We ran r2SCAN+rVV10 on the reaction O-Ta(OEt)4* + H2O → O-Ta(OH)(OEt)3* + EtOH (co-reactant's ligand exchange; following O-H* + Ta(OEt)5 → O-Ta(OEt)4* + EtOH; the grafted Ta is bonded to one O and one OH of the surface) on α-cristobalite SiO2(101) surface with 4.9 single silanol groups/nm² (simulation box cross-sectional area: 1.63 nm2) (remark: not checked against measurements) and found that its E(pre-reaction complex) − E(surface) − E(gas-phase reactant) is -0.90 eV, its overall reaction energy ΔE (isolated reactants → isolated products) is 0.67 eV, its overall reaction energy at the most favourable site found (isolated reactants → isolated products) is 0.09 eV, its ΔE (separated reactants → adsorbed products, before desorption) is -0.61 eV and its energy cost of releasing the product molecule from the surface into the gas phase is 1.28 eV.